Simulation summary

Formula, Symmetry, Case, Functional, Density of states within about 0.2 eV of the Fermi energy [states/eV per atom]
MgZn2, "Fd-3m, No. 227", using the MgCu2 cell parameters, PBEsol, 0.194